Computed values

Task: estimate the one-shot HSE06 on r2SCAN+rVV10 orbitals and geometries result for a vacuum-separated Hf0.5Zr0.5O2 (010) slab containing 4 cation planes and constructed from the antipolar orthorhombic structure (space group Pbca) (indexed on a 10.0 × 5.2 × 5.1 Å cell, Hf and Zr in alternate planes, bare) (remark: not checked against measurements; the k-mesh can miss a band edge).
Answer: energy from the valence band maximum to the vacuum level (average of both surfaces) 8.93 eV, electron affinity χ (two-surface average) 4.00 eV and calculated bandgap energy (counting any surface states) 4.93 eV